When Li3Cl2At (Imm2) (+2.4% biaxial strain in the (001) plane, other dimensions held) is calculated with DFT (r2SCAN), the ε_s is 6.
When TiRuNiAl (F-43m) is calculated with PET-OMat-S (machine-learned potential), the G_Hill is 52.77 GPa, the Hill-averaged Young's modulus is 144.6 GPa, the elastic tensor component C11 is 210.9 GPa, the elastic tensor component C12 is 172.4 GPa, the elastic tensor component C44 is 100.7 GPa and the Hill-averaged Poisson ratio is 0.370.